First-principles data

HSE06//r²SCAN+rVV10 run on hydroxylated tetragonal SrTiO3(001) (SrO termination, reconstructed) with Sr-Sr bridging OH and lattice OH, after adsorbing 0.8 HF per nm², in-plane supercell area: 1.21 nm2 (remark: a rebuilt layer, which a real surface needn't reach) finished: ΔE_vac vs. the unmodified surface (referenced to the potential deep in the slab) = 0.08 eV
rev-vdW-DF2//r²SCAN+rVV10 run on H-saturated Ge(110) (one H bonded to each top Ge atom) after 4.4 H per nm² has been adsorbed, in-plane supercell area: 1.36 nm2 (remark: a rebuilt layer, which a real surface needn't reach; r2SCAN+rVV10 missed its lab check on level shifts) finished: ΔE_vac vs. the unmodified surface (referenced to the potential deep in the slab) = 0.03 eV